[HSE06 on r2SCAN+rVV10 geometries] unsupported (112) nanosheet comprising 8 cationic layers of t-HfO2 (P42/nmc), pristine surface, indexed using lattice parameters 3.6, 3.6 and 5.2 Å (remark: not checked against measurements; it may have no barrier to the lower form; only metastable; the k-mesh can miss a band edge): electron affinity (from the bulk band edge, face with the higher vacuum level) = 0.67 eV, electron affinity (from the bulk band edge, face with the lower vacuum level) = 0.65 eV